Calculated properties

Task: estimate the DD-PBE0 on r2SCAN geometries result for an extra Ir atom in OSG (SiCOH) in which one quarter of the bridges are CH₂ (E_F = E_g/2 above the VBM) (remark: not checked against measurements; the glass is a bond-switching model; this method may prefer other sites).
Answer: ground-state charge state 0.00 e

Q: What does PBEsol ΔSCF on HSE06 geometries give for an In atom (bonded to 5 O at 2.11 to 2.25 Å; 2.4 Å from the defect's centre; 0.1 Å into the amorphous In3GaZn2O8 from the interface) at an O vacancy (charge +2; 0.7 Å into the amorphous In3GaZn2O8 from the interface) in a stack of amorphous HfO₂ on an amorphous In₃GaZn₂O₈ substrate (remark: atoms' shifts narrowly missed their lab check; one small model of the interface)?
A: The final-state contribution to the In 3d core-level shift relative to the same atom without the defect is -0.04 eV.

Task: estimate the HISS result for the V_O + 2H defect close to the interface of HfO₂/SiO₂ on Si₀.₇₅Ge₀.₂₅(001) strained to match Si (in amorphous SiO₂ on top of Si₀.₇₅Ge₀.₂₅(001), 2.8 Å away from their boundary, interface 1) (remark: one site in one model; not checked against measurements).
Answer: passivation reaction energy E_r (products minus reactants) using H₂ molecules as the reference, with the Fermi level halfway between the Si₀.₇₅Ge₀.₂₅ band edges -2.56 eV

Task: estimate the LAK with a full core hole on r2SCAN geometries result for an O atom (of a hydroxyl; neighbours Zn at 1.99 Å (which has 4 O), Zn at 2.01 Å (4 O), Zn at 2.04 Å (4 O); H at 0.971 Å; 0.97 Å from the defect) at interstitial H (charge +1; as a hydroxyl; nearest metals Zn at 2.5 Å, Zn at 2.5 Å, Zn at 2.6 Å, Ga at 3.1 Å and In at 3.6 Å) in amorphous In-Ga-Zn oxide (In:Ga:Zn = 1:3:6) (1 eV broadening, energy scale calibrated to ZnO's measured peak) (remark: such values missed their lab check; a learned potential made the glass; includes a lasting rearrangement of the glass).
Answer: rising-edge energy at 0.25 Mb in the O K-edge absorption spectrum 533.83 eV, E_centroid (O K-edge XAS, 528–548 eV) 539.49 eV, position of the 1st of 3 absorption peaks at the O K edge 535.6 eV, hν at the 2nd of 3 O K-edge absorption maxima 538.1 eV and O K-edge absorption peak energy (3rd of 3 peaks) 546.8 eV

Task: estimate the ωB97M-V/SMD//B3LYP-D4 result for the third intermediate of the wet etch of Ta₂O₅ by aqueous H₃PO₄, for cleavage of the Ta-O bond of the cluster TaO(OH)₂-OTaO(OH)₂ (6 further explicit waters, etchant at 1 mol/L, a path on which the metal first binds the new group; at this point: with the bond whole and a new group other than water on the metal).
Answer: Wiberg bond order (WBO) of the tantalum–oxygen bond to the leaving group 0.27, intrinsic atomic orbital (IAO) charge on the Ta center 2.01 e and intrinsic atomic orbital (IAO) charge of the departing oxygen -0.70 e

Q: What does rev-vdW-DF2 give for the loss of one O atom from adsorbed MoOCl₄ to the Mo(321) surface, leaving MoCl₄* and O*, at a NH precoverage of 10.8 per nm² (supercell area of 1.11 nm²) (remark: this method missed its lab check on clean surfaces' barriers; the layer rearranges into a higher form than its reference, and a lower one may exist; a pose with a barely broken bond is lower; an adsorbed state may be short-lived; only an estimate, as no saddle converged)?
A: The activation energy from the adsorbed reactant is 0.66 eV.

Task: estimate the HSE06 on r2SCAN geometries result for an O atom (bonded to 1 In, 2 Ga and 1 Zn; 2.80 Å from the defect) at an O vacancy (charge 0; the missing O was bonded to 2 In, 1 Ga and 1 Zn; nearest metals Ga at 1.4 Å, In at 2.0 Å, In at 2.2 Å, Zn at 2.6 Å and Ga at 3.2 Å) in amorphous In-Ga-Zn oxide (In:Ga:Zn = 3:1:1) (remark: such values missed their lab check; a learned potential made the glass; it may ionize in a larger cell).
Answer: C_Q(¹⁷O) -4.09 MHz

Q: What does PBE0-D3(BJ)/SMD//B3LYP-D4 with no outer waters give for the aqueous conversion of [Ti(C6H4O2)(H2O)4]⁺ (octahedral, doublet, ligand bound by 2 phenolic O) to [Ti(C6H5O2)(OH)(H2O)3]⁺ (octahedral, doublet, ligand bound by 1 phenolic O and 1 phenolic OH, protonated at coordinated phenolic O) (balanced by liquid water; ligand, in any protonation state: catecholate) (remark: not checked against measurements)?
A: The ΔG° at 25 °C is 9.9 kJ mol⁻¹.

Q: What does PBEsol ΔSCF on r2SCAN+rVV10 geometries give for a Cu atom (in C8H17Cu2N2; bonded to N and Cu, and to O of the surface; one of 2 alike) of the adsorbed product of the step O-H* + [Cu(iPr-amd)]2 → O-Cu2(iPr-amd)* + HiPr-amd (iPr-amd = N,N'-diisopropylacetamidinato) on hydroxylated alpha-phase Al₂O₃ (0001) with 15.3 × 10¹⁴ bridging OH groups per cm² (adsorbed at an areal density of 0.73/nm²) (remark: its lab check passed, but had no case like this; its calibration, in a metal, may not carry over; the product may have lower forms; less sure for a transition metal in a compound)?
A: The Cu 2p3/2 core ionization energy (relative to the vacuum level of the surface with no adsorbate, calibrated using one experimental peak) is 936.65 eV.

Q: What does ωB97M-V//r2SCAN+rVV10 give for the reaction O-H* + SnBr4 → O-SnBr3* + HBr (first ligand exchange) on hydroxylated wurtzite ZnO(0001) surface with a bridging OH density of 5.6 nm⁻² (1.08 nm² supercell) (remark: r2SCAN+rVV10 missed its lab check on barriers; a higher saddle may lie on the way; the polar slab has an unscreened field; the saddle covers only a later part of the step; the saddle covers only part of the step; the saddle may be that of another motion)?
A: The barrier for the back reaction of the adsorbed products is -0.01 eV.

Task: estimate the RPBE//r2SCAN+rVV10 result for the reaction Hf* + 4 F* + 2 HCOOH(g) → Hf vacancy + HfF2(HCOO)2(g) + 2 HF(g) at a top Hf atom (originally bonded to 6 F; already out on the surface, 6.3 Å from its lattice site) on fluorinated monoclinic HfO2(-111), with 18.3 F per nm² (in a rebuilt form of the surface, 1.31 nm² cell) (remark: r2SCAN+rVV10 missed its lab check on which materials etch; the surface has many rebuilt forms, and lower ones may exist; the surface is metastable, as it has a lower form).
Answer: overall reaction energy per atom removed 1.69 eV

Q: What does TASK give for a gallium vacancy near the interface of Al₂SiO₅ with the (0001) surface of GaN (0.8 Å into GaN from interface 1, Ga-face GaN (0001) / Al₂SiO₅, mixed 3 N, 1 O coordination) (remark: one site in one model; shallow levels aren't counted; the defect moves or rebonds away from this site; includes a wider rearrangement of the stack)?
A: The lowest-energy charge state with the Fermi level at the GaN valence band edge is 3 e and the thermodynamically stable charge state at E_F = E_CBM in GaN is -3 e.

Task: estimate the r2SCAN-D4//ωB97X-D3(BJ) result for the gas-phase oxidative addition Ir(EtCp)(CO) + CH3OH → IrH(CH3O)(EtCp)(CO) (remark: the same calculation in ωB97M-V missed its lab check on transition metals' reaction enthalpies; strong spin-orbit coupling is left out).
Answer: enthalpy of reaction at 298 K -153.3 kJ mol⁻¹

Task: estimate the optB88-vdW//rev-vdW-DF2 result for the surface step BH₂OC(CH₃)(CHC(CH₃)(O))* → BHOC(CH₃)(CHC(CH₃)(O))* + H* on the Rh(100) surface (remark: not checked against measurements; a lower, chelated state may have been missed; a bond is so stretched that an adsorbate may be little more than its pieces).
Answer: energy change of the surface reaction, each species adsorbed on its own -0.22 eV

Q: What does DFT (PBEsol) give for the band of the N-H stretch of weakly hydrogen-bonded NH bonded to two Si (2 modes per cell) at the reacting site before the step N-H* + SiHCl3 → N-SiHCl2* + HCl on (0001) surface of β-Si₃N₄ bearing 6.0 NH₂ and 6.0 NH per square nanometer (1.5 nm² surface cell) (remark: such values missed their lab check in r2SCAN+rVV10)?
A: The intensity-weighted ⟨ν̃_harm⟩ is 3162 cm^-1.

Task: estimate the r2SCAN+rVV10 result for polar orthorhombic (Pca21) HfO2 with La on 6.25% of the cation sites and compensating vacancies on 1.56% of the O sites ((001) film at -2% biaxial strain, one quasi-random Hf30La2O63 cell, uniform polarization reversal through the tetragonal structure) (remark: the tetragonal structure is distorted).
Answer: volume per cation at the transition state 33.00 Å³ and theoretical bandgap (at the transition state) 4.6 eV

Task: estimate the r2SCAN meta-GGA result for Hf migration by the vacancy mechanism in Ni2Al3 (P-3m1) (starting from Hf on Ni's site and a vacancy of Ni, whose lowest pair has Hf moved to Al's site).
Answer: m_Hf, lowest-energy state 0 μB, relaxation volume in the lowest-energy state 11.8 Å³, shortest Hf–Ni interatomic distance in the most stable configuration 2.49 angstrom and shortest Hf–Al interatomic distance in the most stable configuration 2.75 angstrom

Task: estimate the HSE06//r2SCAN+rVV10 result for HF-adsorbed anatase TiO₂(001) (0.8 HF/nm², initially bare) (1.28 nm² supercell) (remark: a rebuilt layer, which a real surface needn't reach; the starting surface has a lower form).
Answer: highest occupied energy level in the top half of the slab with respect to vacuum -8.17 eV and lowest unoccupied eigenvalue of the upper half of the slab, aligned to the vacuum level -4.50 eV

Task: estimate the ωB97M-V without VV10//ωB97X-D3(BJ) result for gaseous YH(tBu)2 (name: bis(tert-butyl)hydridoyttrium) (remark: not checked against measurements).
Answer: isotropic static electronic polarizability 22.8 Å³

Task: estimate the DD-PBE0 on HSE06 geometries result for the point defect K_Ga in hexagonal gallium nitride (charge +1, spin 3/2, about Cs symmetry, nucleus: Ga with 4 N at 1.93 to 1.95 Å, 1.95 Å from the atom with the most spin, mean of 2 alike) (remark: a state with opposed spins is lower; the ground state is unsure).
Answer: C_Q(⁶⁹Ga) 16.9 MHz and Voronoi atomic spin population ρ -0.007 electrons

Q: What does transition-state theory on RPBE with r2SCAN+rVV10's prefactor give for a lone Au adatom on 1.5% biaxially compressed Ir(111) (remark: not checked against measurements; only a scale, as the barrier is under 3 kT)?
A: The rate constant k_hop(250 °C) per path, easiest direction is 7.4e+10 s⁻¹ and the rate constant k_hop(400 °C) per path, easiest direction is 1.4e+11 s⁻¹.

Task: estimate the PBEsol on rescaled r2SCAN geometries (VASP) result for O on N's site at the intrinsic stacking fault on (111) in aluminum nitride (#216) (net charge +1 e) (remark: not checked against measurements; uncertain by about 0.02 eV from the potential step across the fault).
Answer: dopant segregation energy at the site closest to the fault plane, taken from the side of the polar fault with the lower dopant energy, negative values meaning segregation is favored 0.315 eV and minimum segregation energy over sites near the planar fault, for the side of the polar fault on which the defect has the lower energy, negative if bound to the fault 0.004 eV

Q: What does CCSD(T)//ωB97X-D3(BJ) give for the gas-phase dissociative ionization e⁻ + BMe2(OCH2CF3) → BMe2 + OCH2CF3⁺ (rearranged) + 2 e⁻ (remark: not checked against measurements)?
A: The 0 K thermochemical limit for the reaction is 13.77 eV.

Task: estimate the r2SCAN with HSE06 band edges result for the point defect Bi_P in zinc-blende aluminum phosphide (μ_i = μ_i(pure element) for every species) (remark: not checked against measurements).
Answer: energy of defect formation with the Fermi level at the gap centre 2.34 eV and defect charge state q (E_F at midgap) 0.00 e